Simulation summary

Task: estimate the PBEsol result for HfZr [P-6m2] (+3% biaxial strain in the (0001) plane).
Answer: electronic DOS in a window of about ±0.2 eV centered on the Fermi energy 0.942 states/eV per atom, average Fermi velocity 3.097 10⁵ m/s, E_strain 21.05 meV atom⁻¹ and mean biaxial stress (tension positive) 5.007 GPa

Task: estimate the BEEF-vdW result for V3AlN (vanadium aluminum nitride) [Cmcm] (on the lattice of V3GaN).
Answer: electronic DOS in a window of about ±0.2 eV centered on the Fermi energy 0.835 states/eV per atom